DFT results

WCl5 adsorbed on bare Cu(100), coverage 0.99 per nm², intact
functional: r2SCAN+rVV10
deformation energy of the substrate: 0.06 eV
adsorbate strain energy (distortion/interaction analysis): 2.08 eV
interaction energy of the deformed adsorbate and surface: -5.57 eV
nonlocal correlation contribution to the adsorption energy (dispersion): -0.79 eV
zero-point energy change upon adsorption (ΔZPE): 0.00 eV
largest harmonic wavenumber of the adsorbed species: 354 cm⁻¹